Calculated properties

- copper dialuminide (I4/mcm, No. 140), random distribution of Sn on the Al sublattice, concentration 9% on the aluminum sublattice, 6.2 per 100 sites overall, frozen ions, orientationally averaged: r2SCAN + Kubo-Greenwood on PBEsol geometries (remark: may be somewhat high, as the method gives the perfect crystal a resistivity too) residual resistivity ρ0 3.9 μΩ cm, specific residual resistivity of the defects ρ0/c 0.63 μΩ cm per % of sites